Simulation summary

According to r2SCAN+rVV10, tetragonal Tl3BiCl6 in P4_2/m has a total magnetic moment per atom of 0.00 μ_B/atom. According to HSEsol, MgSO4 in Cmcm has a total magnetic moment per atom of 0.00 μ_B/atom. At the r2SCAN level, tetragonal ZrTiCu in I4mm shows a total magnetic moment per atom of 0.00 μ_B/atom. At the HSE06+D3 level, orthorhombic PtAsS in Pbcn shows a total magnetic moment per atom of 0.00 μ_B/atom.